DFT results

1. ZrSc<sub>2</sub>MgN<sub>4</sub> (space group #121): HSE06 energy of formation -1.5 eV/atom
2. chalcopyrite BeCN2 (space group I-42d): PBEsol lowest optical phonon at the zone centre (negative if imaginary) 605.1 cm⁻¹, mean electronic relative permittivity 4.819, long-wavelength refractive index (mean over directions) 2.195, birefringence (extraordinary less ordinary index) 0.025
3. BeAgAuGeO4 (space group I-4): SevenNet-0 (machine-learned potential) volume 12 Å³/atom
4. Ru4Zn3NiP4 (space group P-43m): HSE06 bulk modulus 194 GPa
5. Ga<sub>4</sub>P<sub>3</sub>Bi (space group #160): r²SCAN density 5.275 g/cm³, mean distance to the nearest neighbour 2.399 Å, lattice constant a 3.998 Å, lattice constant c 39.63 Å, mean distance from the Bi site to its 4 nearest neighbours 2.636 Å
6. CuAuCo<sub>2</sub> (space group #123): PBEsol+DMFT largest lasting moment of a d shell in the paramagnet 1.546 μB, largest instantaneous moment of a d shell 1.829 μB, mass enhancement of the quasiparticles 7.750
7. TaVGe<sub>4</sub> (space group #12), at p = 5 GPa: r²SCAN longest distance from Ge to its first shell of neighbours 3.413 Å, change in volume -3.022 %
8. SnCs<sub>2</sub>Cl<sub>3</sub>Br (space group #107): LDA volume 36 Å³/atom
9. ZnSe: r²SCAN lattice constant a 5.665 Å, density 5.273 g/cm³, mean distance to the nearest neighbour 2.453 Å, shortest distance from Se to its first shell of neighbours 2.453 Å, longest distance from Se to its first shell of neighbours 2.453 Å; vs lab value: a = 5.67 Å (298 K), density = 5.3 g/cm³ (zincblende, 300 K)
10. Na<sub>2</sub>TeBr<sub>4</sub>I<sub>2</sub> (space group #12): PET-OMAD-S+D3(BJ) (machine-learned potential) shear modulus (Hill average) 6.81 GPa, Young's modulus (Hill average) 18.43 GPa, Poisson's ratio (Hill average) 0.353, longitudinal speed of sound in a polycrystal 2.577 km/s, transverse speed of sound in a polycrystal 1.228 km/s, elastic Debye temperature 131.6 K
11. LaSb<sub>2</sub> (space group #14): PBEsol density 7.212 g/cm³, mean distance to the nearest neighbour 3.018 Å, lattice constant a 4.447 Å, lattice constant b 7.298 Å, lattice constant c 11.46 Å, β of the conventional cell 108.8 °
12. GaInLu<sub>2</sub>N<sub>4</sub> (space group #38): HSE06 theoretical smallest direct gap 2.423 eV
13. Al<sub>3</sub>Ru<sub>2</sub>Mg (space group #123): HSE06 volume 15 Å³/atom
14. In2CrN3 (space group C2/m): PBEsol bulk modulus 197 GPa
15. Mg<sub>2</sub>SiGePSb<sub>3</sub> (space group #1): r²SCAN hole mass (harmonic mean over directions) 0.215 m_e, highest zone-centre vibration of the computed cell 425.9 cm⁻¹, energy of mixing from Mg2Si2PSb3 and Mg2Ge2PSb3 in the C2 structure -0.766 meV/atom
16. Al<sub>6</sub>GaCuLa<sub>2</sub> (space group #99): r²SCAN theoretical band gap 0.0 eV
17. In<sub>2</sub>ScYN<sub>4</sub> (space group #123): PBEsol elastic constant C44 117.5 GPa, Poisson's ratio (Hill average) 0.237, longitudinal speed of sound in a polycrystal 6.947 km/s, transverse speed of sound in a polycrystal 4.077 km/s, elastic Debye temperature 575.9 K
18. Sn4SSe3 (space group R-3m), -3.6% uniaxial strain along [1-100]: vdW-DF-C09 volume 26 Å³/atom
19. Al<sub>3</sub>AsSb<sub>2</sub> (space group #119), (001) in-plane biaxial strain of -3.6%: optB86b-vdW energy relative to the unstrained cell 20.69 meV/atom, mean in-plane stress, positive in tension -3.485 GPa
20. Sc<sub>2</sub>Se<sub>2</sub>Te (space group #71): HSE06 theoretical band gap 1.4 eV
21. Sn<sub>2</sub>TiSr<sub>3</sub>O<sub>9</sub> (space group #164): r²SCAN-L hole mass (harmonic mean over directions) 1.140 m_e
22. WNbCSn (space group #164): r²SCAN+SOC energy of formation -0.1 eV/atom
23. RbSnP (space group R3m): MVS hole mass (harmonic mean over directions) 0.455 m_e
24. Ca2La4Mn2ON (space group I4/mmm): TPSS net moment 0.8 μB/atom
25. LaY2LuO6 (space group P3m1), -0.5% biaxial strain in the (0001) plane: r²SCAN volume 14 Å³/atom
26. Al<sub>3</sub>InN<sub>2</sub>As<sub>2</sub> (space group #8): PBEsol density of states within about 0.2 eV of the Fermi level 0.138 states/eV per atom
27. Al<sub>2</sub>InScN<sub>4</sub> (space group #160), (0001) in-plane biaxial strain of +0.5%: PET-OMat-S (machine-learned potential) volume 10 Å³/atom
28. GaPd<sub>7</sub> (space group #225): SOGGA lowest optical phonon at the zone centre (negative if imaginary) 68.20 cm⁻¹
29. AlMo<sub>3</sub>Nb<sub>3</sub>Ta (space group #146): PBEsol lowest optical phonon at the zone centre (negative if imaginary) 121.4 cm⁻¹, resistivity from phonons at 300 K (in the basal plane) 45.43 μΩ cm, resistivity from phonons at 300 K (along c) 43.91 μΩ cm, electron-phonon coupling constant λ 0.492, electrons' mean free path at 300 K 3.767 nm
30. GaMnGe (space group #129), (100) in-plane biaxial strain of -1.2%: r²SCAN (remark: without LO-TO splitting) top optical phonon 265 cm-1
31. CaPtN (space group P42/mmc): SevenNet-l3i5 (machine-learned potential) volume 17 Å³/atom
32. SnHf<sub>2</sub>STe<sub>4</sub>Se (space group #1): mTASK density of states within about 0.4 eV of the Fermi level 0.317 states/eV per atom